{"compound": "thermal atomic layer deposition of molybdenum on Mo(321) from alternating pulses of MoO2(acac)2 and CH3OH", "system": "doses: 10 Pa for 2 s then 100 Pa for 10 s, with 5 s purges, acac: acetylacetonate", "method": "a mean-field microkinetic model on r2SCAN+rVV10//rev-vdW-DF2 (worse than guessing on published processes)", "remark": "this model missed its lab check; every site acts as a step edge in the model; the precursor already loosens a ligand as it lands; the model has no sink for the precursor's carbon, so any that stays limits growth; saturation is unsure, as dense layers rebuild the surface; no growth of Mo, with solid C favoured; that may be false, as this functional puts deposition too far uphill", "net Mo atom uptake per ALD cycle at 100 °C [atoms/nm²]": 0.00, "net Mo atom uptake per ALD cycle at 200 °C [atoms/nm²]": 0.00, "net Mo atom uptake per ALD cycle at 300 °C [atoms/nm²]": 0.00, "net Mo atom uptake per ALD cycle at 400 °C [atoms/nm²]": 0.00}